[r²SCAN+rVV10//rev-vdW-DF2] the reaction Rh(acac)(cod)* → Rh(acac)* + cod* on Rh(111) precovered with 1.3 acac per nm², 1.57 nm² cell, acac: acetylacetonate, cod: 1,5-cyclooctadiene (remark: the same calculation in rev-vdW-DF2 missed its lab check on clean surfaces' barriers; the clean surface's value is doubtful; the slab's lower magnetic state isn't used; it binds differently on the clean surface): difference in gas-referenced transition-state energy between the covered and clean surfaces (covered − clean) = 1.28 eV
[optB88-vdW//rev-vdW-DF2] the reaction ZrF4* + AlI3* → AlFI3* + ZrF3* on Al-terminated D023-ZrAl3(110) (remark: this method puts whole depositions too far uphill): reaction energy at infinite separation of the adsorbed species = 1.35 eV
[PBEsol] amorphous SiO2 with 4.1 Si-CH3 per nm², band of the symmetric Si-C stretch of CH3 bonded to Si (one mode per cell), A_cell = 1.5 nm² (remark: not checked against measurements; one small patch, and a learned potential made the glass; less sure, as it couples to atoms that were held; rough, from few k-points): IR intensity per cell summed over both in-plane directions = 13 km/mol
[PW6B95-D3(BJ)//ωB97X-D3(BJ)] gas-phase silyl group transfer between SnCl2 and Si2Cl6 producing Sn(SiCl3)Cl and SiCl4 (remark: not checked against measurements): enthalpy of activation at 298 K (singlet pathway, from separated reactants) = 108.1 kJ/mol
[r²SCAN] N-vacancy–2H complex near the interface of an Al2O3 overlayer on GaN(0001), 1.5 Å inside GaN from interface 1, Al2O3/GaN on the (0001) Ga face (remark: one site in one model; the same calculation in HSE06 missed its lab check): trap energy E_T − E_V for the +1/-1 transition, with respect to the GaN valence band = 2.28 eV
[RPBE ΔSCF on r²SCAN+rVV10 geometries] fully oxygen-covered TiN(111), with the O adatoms extending the N sublattice and a third of them carrying H, C atom (bonded to 3 F and C; one of 2 alike) of intact adsorbed hexafluoroacetylacetone (enol), θ = 1.08 nm⁻² (remark: not checked against measurements; an idealized termination; a bond of the surface opens): core-level C 1s binding-energy shift (relative to C bonded to 3 F and C in gaseous Hhfac, a mean over 2 such atoms, after adding the adsorbate-free surface's work function) = -3.56 eV
[LAK on r²SCAN geometries] amorphous InZnO_x (In/Zn = 5/1), In atom (bonded to 6 O at 2.06 to 2.45 Å), pristine, quenched model 5 (remark: such values missed their lab check, which had only other elements; a learned potential made the glass): C_Q (e²qQ/h) of ¹¹⁵In = 313 MHz
[PBEsol ΔSCF on r²SCAN geometries] 4H-SiC, Sc-Be pair (Sc_{Si}–Be_{Si}), 4H polytype, charge -1, on the Si site with 4 C at 1.88 to 1.89 Å, atom: C with 1 Be at 1.77 Å, 2 Si at 1.87 to 1.88 Å and 1 Sc at 2.21 Å, 1.8 Å from the defect (remark: such values missed their lab check; HSE06 may give another structure; less sure, as charge may have moved towards the hole): C 1s BE shift referenced to the same crystallographic site in the pristine host = -0.71 eV, C 1s binding energy minus its site-averaged value in the defect-free lattice = -0.74 eV
[TASK on r²SCAN geometries] germanium (space group Fd-3m) substitutionally doped with beryllium to 6.8×10²⁰ atoms/cm³ (1.56 atomic percent), periodic charge-neutral doping, pristine r2SCAN lattice constants, SOC not included, using the L-valley conduction band edge (remark: not checked against measurements): relative band velocity at E_F (doped/undoped, with the dopant-array band-folding correction) = 0.99, unfolded spectral weight at the Fermi wave vector k_F = 93 %, Be contribution to the band at the Fermi level = 2.3 %, pre-doping band weight on the replaced atom at E_F = 1.6 %
[rev-vdW-DF2] surface reaction SiH3CH3(ads) → SiH2CH3(ads) + H(ads) on Ni/Si-terminated NiSi(111) initially covered with CH2CHCH2 at 1.7 per nm², lateral cell area: 1.16 nm² (remark: this method missed its lab check on clean surfaces' barriers): E_TS − E_IS, with the adsorbed reactant as initial state = 0.03 eV, reverse activation barrier from the separately adsorbed products = 1.21 eV, E_TS − E(gas-phase reactant) = -0.33 eV, difference in gas-referenced transition-state energy between the covered and clean surfaces (covered − clean) = -0.13 eV
[harmonic transition-state theory on optB88-vdW//rev-vdW-DF2] dissociation of adsorbed SiClCH3 into adsorbed SiCH3 and Cl on Mo/Si-terminated tetragonal MoSi2(110) (remark: the same calculation in rev-vdW-DF2 missed its lab check on barriers): base-10 logarithm of the forward reaction rate constant in s⁻¹ at 200 °C = 12.5, base-10 logarithm of the forward reaction rate constant in s⁻¹ at 300 °C = 12.5, base-10 logarithm of the forward reaction rate constant in s⁻¹ at 400 °C = 12.5, log10 of the reverse rate coefficient in s⁻¹ per surface site at 300 °C, for unit coverages of the reacting species = 8.9
[r²SCAN with a full core hole] a-InGaZnO (In:Ga:Zn = 3:2:1), O atom (neighbours In at 2.06 Å (which has 5 O), In at 2.07 Å (6 O), In at 2.13 Å (5 O)), pristine, quenched model 6, 1 eV broadening, energies calibrated against the measured ZnO peak (remark: such values missed their lab check; a learned potential made the glass): oxygen K-edge XAS onset (0.25 Mb cross-section threshold) = 531.48 eV, O K-edge absorption centroid position in the 528–548 eV window = 538.24 eV, O K-edge NEXAFS peak position (1st of 3) = 533.0 eV, photon energy of O K-edge absorption peak 2 of 3 = 536.6 eV, hν at O K-edge XAS peak 3 of 3 = 538.6 eV
[binary-encounter-Bethe (BEB) theory on G0W0 levels//ωB97X-D3(BJ)] gaseous CF3OCF=CF2, name: perfluoro(methyl vinyl ether) (remark: not checked against measurements): total electron-impact ionization cross section Q_ion(100 eV) = 12.6 Å², total electron-impact ionization cross section Q_ion(200 eV) = 11.7 Å², total electron-impact ionization cross section Q_ion(500 eV) = 7.78 Å², total electron-impact ionization cross section Q_ion(1000 eV) = 4.98 Å²
[ωB97X-D3(BJ)] the gas-phase abstraction Ni(tmeda)Cl2 + F → Ni(CH3N(CH2)CH2CH2N(CH3)CH3)Cl2 + HF, tmeda: tetramethylethylenediamine: d(C-H) for the reacting bond of reactant 1 = 1.10 Å, Mayer bond order of the reacting C-H bond in the first reactant = 0.94, atomic charge of Ni in the first reactant from Hirshfeld population analysis = 0.28 e, Hirshfeld partial charge on C at the reaction center of the first reactant = -0.06 e
[rev-vdW-DF2] F* on Si-terminated NbSi2(10-12) pre-covered with 13.7 Si nm⁻², lateral cell area: 1.53 nm² (remark: the surface itself rearranges; the layer has a lower arrangement that the search missed): Bader net charge Q_ads = -0.86 e, change in work function due to adsorption = 0.23 eV, harmonic ν_max of the adsorbate = 611 cm^-1
[detailed balance with unit sticking on r²SCAN+rVV10//rev-vdW-DF2] CH3OH* on Al-terminated Ni2Al3(10-11) (remark: the same calculation in rev-vdW-DF2 missed its lab check on binding energies): log10(k_des/s⁻¹) at 200 °C = 5.8, log10(k_des/s⁻¹) at 300 °C = 7.5, log10(k_des/s⁻¹) at 400 °C = 8.7
[HSE06] H_i in a-In-Sn-Zn-O (In:Sn:Zn = 1:1:1), E_F at the CBM, referenced to ½H2 (remark: a learned potential made the glass; not checked against measurements; some of its traps are shallow in r2SCAN, and may ionise in a larger cell): site-to-site variation (standard deviation) of ΔH_f for the defect with charge -1 = 0.48 eV
[HISS] substitutional Ti at the Si site near the interface between SiO2 and the polar faces of 4H-SiC, 1.3 Å into the amorphous SiO2 from interface 2, the C face, (000-1), of 4H-SiC against SiO2, at a site bonded to 1 C + 3 O, Fermi level at the VBM of 4H-SiC, against hcp Ti and Si (remark: one site in one model; a hybrid's energy for a metal is a doubtful reference; not checked against measurements): defect formation energy in charge state 0 = 0.49 eV, defect formation energy in charge state -1 = 4.11 eV
[r²SCAN ΔSCF on r²SCAN+rVV10 geometries] hydroxylated monoclinic HfO2(001), with 7.6 bridging OH per nm², surface Hf atom (bonded to 6 O, and to O of the adsorbate; 1.1 Å below the adsorbate-free surface's top heavy atom) beside the adsorbed product of the step O-HfCl3* + H2O → O-HfCl2(OH)* + HCl (earlier: HfCl4 binds at O-H and loses Cl as HCl), coverage 0.95 per nm² (remark: its lab check passed, but had no case like this; its calibration, in a metal, may not carry over; the product may have lower forms; less sure for a transition metal in a compound): Hf 4f7/2 binding energy (referenced to the vacuum level of the adsorbate-free surface, calibrated to one measured line) = 21.65 eV
[rev-vdW-DF2//r²SCAN+rVV10] atomic N adsorbed on Si(100)-(2×1), with one Br on each dimer atom, coverage 0.85 per nm² (remark: not checked against measurements; distant slab atoms move, so it may depend on the cell's size; a bond of the surface opens): binding energy to the surface (negative if bound) = -4.93 eV, E_ads (vs. ½ N2) = 0.23 eV
[ωB97X-D3(BJ)] protonolysis reaction Pt(CH3O)F5(g) + CH3OH(g) → Pt(CH3O)2F4(g) + HF(g) (remark: a species has a lower, rearranged form): S(TS) − S(reactants) at 298 K and 1 bar, triplet path, step 2 of 2, reactants at infinite separation = -149.1 J/(mol K), zero-point energy contribution to the TS enthalpy, step 2 of 2, triplet path, relative to isolated reactants = -7.2 kJ/mol
[HSE06] cubic BAs, vanadium on the B site, ground-state structure at each charge state q (remark: not checked against measurements): ΔE_f (q = 0) at a hydrostatic volume change ΔV/V_0 = -1.5% = 248 meV, ΔE_f (q = 0) at a hydrostatic volume change ΔV/V_0 = +1.5% = -242 meV, change in defect formation energy at -2% biaxial strain in the (001) plane, most favorable orientation, charge state 0 = 477 meV, change in defect formation energy at +2% biaxial strain in the (001) plane, most favorable orientation, charge state 0 = -508 meV, change in defect formation energy at -1% strain under uniaxial stress along [110] for charge state 0, most favorable orientation = 118 meV, change in defect formation energy at +1% strain under uniaxial stress along [110] for charge state 0, most favorable orientation = -126 meV
[rev-vdW-DF2] reaction N2H4* → 2 NH2* on Ir(111) precovered with 2.5 Me-amd per nm², 1.61 nm² cell, Me-amd: N,N'-dimethylacetamidinate (remark: this method missed its lab check on clean surfaces' barriers; the clean surface's cell may differ in width): difference in gas-referenced transition-state energy between the covered and clean surfaces (covered − clean) = 0.59 eV
[RPBE//r²SCAN+rVV10] bulk NiF2 [P42/mnm], etch reaction NiF2(s) + TMEDA(g) → NiF2(TMEDA)(g) (TMEDA = tetramethylethylenediamine) (remark: only r2SCAN+rVV10 has a lab check's verdict; another spin state is close in energy): net reaction energy per atom removed = 0.31 eV
[r²SCAN with semicore states] amorphous Ga-Zn oxide (Ga:Zn = 2:1), Ga atom (bonded to 4 O at 1.83 to 1.87 Å) (the 3rd highest in coupling of 3 such), defect-free, quenched sample 4 (remark: such values missed their lab check; a learned potential made the glass): C_Q (e²qQ/h) of ⁷¹Ga = -12.3 MHz
[harmonic transition-state theory on rev-vdW-DF2] reaction Hf(CH3OH)(MeCp)2N* → Hf(MeCp)2N* + CH3OH* on Hf/N-terminated HfN(100) (remark: this method missed its lab check on barriers): base-10 logarithm of the forward reaction rate constant in s⁻¹ at 200 °C = 11.6, base-10 logarithm of the forward reaction rate constant in s⁻¹ at 300 °C = 11.7, base-10 logarithm of the forward reaction rate constant in s⁻¹ at 400 °C = 11.8
[RPBE//rev-vdW-DF2] SiH3SiH2 adsorbed on Si-terminated IrSi(011) (axes b < a < c) precovered with 8.9 Cl per nm², 1.57 nm² cell (remark: the same calculation in rev-vdW-DF2 missed its lab check on clean surfaces; an adsorbate has partly split): change in adsorption energy relative to the clean surface (positive = weaker binding) = 1.34 eV
[PBEsol on HSE06 geometries] cubic Y2O3 [Ia-3], N-N pair (N_{O}–N_{O}), charge +1, spin 1/2, about C2 symmetry, nucleus: O with 4 Y at 2.21 to 2.34 Å, 3.07 Å from the atom with the most spin, mean of 2 alike: isotropic part of the ¹⁷O hyperfine tensor = 0.39 MHz, ¹⁷O anisotropic hfi parameter (A∥ − a)/2 = -0.19 MHz, ¹⁷O quadrupolar coupling constant C_Q = 0.56 MHz, local spin population from Voronoi analysis = -0.001 electrons
[r²SCAN] amorphous GaZnO_x (Ga/Zn = 1/1), Zn atom (bonded to 4 O; to 3 O without the defect; 3.58 Å from the defect) at an O vacancy holding one H (charge -1; as H on metal; the missing O was bonded to 2 Ga and 1 Zn; nearest metals Ga at 1.2 Å, Ga at 1.7 Å, Zn at 2.7 Å, Ga at 3.5 Å and Zn at 3.6 Å) (remark: not checked against measurements; a learned potential made the glass; metals trap two of the electrons; without the cell's charged background, about 0.2 eV higher per unit of positive charge; with the core hole its sign may differ): initial-state zinc 1s core-electron binding energy minus its mean value in the film without defects = 0.19 eV, initial-state zinc 1s core-electron binding energy minus that of the same atom without the defect = -0.51 eV
[harmonic transition-state theory on r²SCAN+rVV10//rev-vdW-DF2] dissociation of adsorbed Si3H8 into adsorbed SiH3SiHSiH3 and H on the F-covered, Si-terminated TaSi2(10-12) surface (15.7 F nm⁻²), lateral cell area: 1.53 nm² (remark: the same calculation in rev-vdW-DF2 missed its lab check on clean surfaces' barriers; the surface itself rearranges; the layer rearranges into a lower form than its reference; an adsorbed state may be short-lived; it may split as it lands; the layer has a lower arrangement that the search missed; counts from the reactant's rearranged layer; the top may be too high, as its layer is in a higher form than the reactant's; the search may have missed a lower arrangement of the layer; may include a further rebuilding of the surface): base-10 logarithm of the forward reaction rate constant in s⁻¹ at 200 °C = -0.4, base-10 logarithm of the forward reaction rate constant in s⁻¹ at 300 °C = 1.7, base-10 logarithm of the forward reaction rate constant in s⁻¹ at 400 °C = 3.3
[HSE06 on r²SCAN geometries] a-InGaZnO (In:Ga:Zn = 2:1:3), Zn atom (bonded to 4 O; 2.87 Å from the defect) at an O vacancy holding two H (charge +2; as one H on metal and a hydroxyl; the missing O was bonded to 4 In; nearest metals In at 2.2 Å, In at 2.2 Å, In at 2.5 Å, Zn at 3.0 Å and In at 3.1 Å) (remark: such values missed their lab check; a learned potential made the glass; includes a lasting rearrangement of the glass; the sign means little, as η is near 1): ⁶⁷Zn quadrupolar coupling constant C_Q = -23.2 MHz
[r²SCAN ΔSCF on r²SCAN+rVV10 geometries] hydroxylated (0001) slab of wurtzite ZnO (bridging OH: 5.6 nm⁻²), Cl atom (bonded to Al, and to Zn of the surface; Cl-Al 2.38 Å, Cl-surface Zn 2.30 Å) of intact adsorbed AlCl3, θ = 0.92 nm⁻² (remark: its lab check passed, but had no case like this; the slab has an unscreened polarization field; partly dissociated, with a bond stretched by over 18%; the slab's own field lowers the top's lines by roughly 0.2 eV against the substrate's; at best metastable, as a reacted form is lower; a bond of the surface opens): Cl 2p3/2 binding energy (referenced to the vacuum level of the adsorbate-free surface, calibrated to one measured line) = 202.11 eV